DFT results

(001)-oriented LiInSi2O6 clinopyroxene surface, d_slab = 10.1 Å / mBEEF / electron affinity: 4.17 eV
(100)-oriented orthorhombic BaH2TeO2F4 surface (space group Pmn21, no. 31), d_slab = 16.4 Å / GGA-PBEsol / electron affinity: 2.30 eV